Simulation summary

Crystal & Symmetry & Case & Method & Result \\
\hline
AlN & P63mc & ordered alloy with Si on 1 of 8 Al sites, wurtzite structure, neutral Al7SiN8 cell of symmetry P3m1 & RPBE & lattice constant a$_{avg}$ expressed for the parent unit cell 3.137 Å; c$_{avg}$ (host-cell basis) 5.065 Å \\
Si & Fd-3m & ordered substitutional alloy with Pb occupying 1/16 of the Si sites, modeled as electrically neutral Si$_{15}$Pb in a F-43m cell & DFT (PBEsol) & lattice constant a$_{avg}$ expressed for the parent unit cell 5.520 Å \\
GaAs & F-43m & ordered alloy with C on 1 of 8 Ga sites, neutral Ga7CAs8 cell of symmetry F-43m & RPBE & lattice constant a$_{avg}$ expressed for the parent unit cell 5.699 Å \\